DFT results

NaNb2O5(100) slab (#12) by r²SCAN (remark: on (100), next to Na and O) -> barrier to splitting gaseous H2 in r2SCAN 1.32 eV, barrier to splitting adsorbed H2 in r2SCAN 1.38 eV, transition-state energy for splitting H2 in r2SCAN 1.32 eV